Simulation summary

Q: What does r²SCAN+rVV10 give for the reaction CCTBA → Co2(CO)5(C6H10)* + CO* (CCTBA = dicobalt hexacarbonyl tert-butylacetylene) at a full inhibitor layer of aniline (bound by aniline → C6H6N* + ½ H2; 4.5 per nm²), less one molecule per cell, on pristine TiN(100) (1.78 nm² cell)?
A: The Bader charge of the reacting Co atom at the transition state is 0.59 e and the Bader charge of the reacting C atom at the transition state is 0.87 e.

Q: What does r²SCAN+rVV10 give for the reaction Co(CO)3(NO) → Co(CO)2(NO)* + CO* on Ru(0001) (clean surface) (1.01 nm² cell) (remark: the saddle may be that of another motion)?
A: The Bader charge of the reacting Co atom at the transition state is 0.65 e and the Bader charge of the reacting C atom at the transition state is 0.74 e.